Simulation summary

[DFT-r2SCAN] Mg7Ag (I4/mmm): reflectivity at 450 nm = 90 %, reflectivity at 550 nm = 90 %, reflectivity at 633 nm = 90 %, reflectivity at 650 nm = 90 %
[DFT-r2SCAN] NbPd5Al (P4/mmm): reflectivity at 450 nm = 62 %, reflectivity at 550 nm = 65 %, reflectivity at 633 nm = 58 %, reflectivity at 650 nm = 58 %
[DFT-r2SCAN] LaPd2Sn2 (P21/m): reflectivity at 450 nm = 31 %, reflectivity at 550 nm = 53 %, reflectivity at 633 nm = 57 %, reflectivity at 650 nm = 57 %
[DFT-r2SCAN] YNiPdSn (F-43m): reflectivity at 450 nm = 34 %, reflectivity at 550 nm = 57 %, reflectivity at 633 nm = 57 %, reflectivity at 650 nm = 57 %
[DFT-r2SCAN] TiTa2Nb5 (I4/mmm): reflectivity at 450 nm = 51 %, reflectivity at 550 nm = 47 %, reflectivity at 633 nm = 53 %, reflectivity at 650 nm = 56 %
[DFT-r2SCAN] Sc2Sb (P4/nmm): reflectivity at 450 nm = 38 %, reflectivity at 550 nm = 33 %, reflectivity at 633 nm = 44 %, reflectivity at 650 nm = 45 %
[DFT-r2SCAN] Fe6CoIr (P4/mmm): reflectivity at 450 nm = 51 %, reflectivity at 550 nm = 57 %, reflectivity at 633 nm = 59 %, reflectivity at 650 nm = 59 %
[DFT-r2SCAN] Mn7Co (Im-3m): reflectivity at 450 nm = 41 %, reflectivity at 550 nm = 43 %, reflectivity at 633 nm = 44 %, reflectivity at 650 nm = 42 %
[DFT-r2SCAN] TaNiP (Pnma): reflectivity at 450 nm = 45 %, reflectivity at 550 nm = 48 %, reflectivity at 633 nm = 49 %, reflectivity at 650 nm = 50 %
[DFT-r2SCAN] SrRh2Al3 (Cmcm): reflectivity at 450 nm = 42 %, reflectivity at 550 nm = 52 %, reflectivity at 633 nm = 59 %, reflectivity at 650 nm = 60 %
[r²SCAN+rVV10] LaAuSnS (R-3m): reflectivity at 450 nm = 48 %, reflectivity at 550 nm = 42 %, reflectivity at 633 nm = 44 %, reflectivity at 650 nm = 43 %
[r²SCAN+rVV10] AuZrTe2 (Amm2): reflectivity at 450 nm = 42 %, reflectivity at 550 nm = 40 %, reflectivity at 633 nm = 43 %, reflectivity at 650 nm = 45 %
[DFT-r2SCAN] Rb4AgZn3F12 (Im-3m): reflectivity at 450 nm = 3 %, reflectivity at 550 nm = 3 %, reflectivity at 633 nm = 3 %, reflectivity at 650 nm = 4 %
[DFT-r2SCAN] Sc8As3PTe4 (R-3m): reflectivity at 450 nm = 32 %, reflectivity at 550 nm = 33 %, reflectivity at 633 nm = 33 %, reflectivity at 650 nm = 33 %
[DFT-r2SCAN] SmCu2Ge2 (I4/mmm): reflectivity at 450 nm = 49 %, reflectivity at 550 nm = 47 %, reflectivity at 633 nm = 52 %, reflectivity at 650 nm = 53 %
[DFT-r2SCAN] Zr2NiAl8 (P4/mmm): reflectivity at 450 nm = 51 %, reflectivity at 550 nm = 50 %, reflectivity at 633 nm = 48 %, reflectivity at 650 nm = 48 %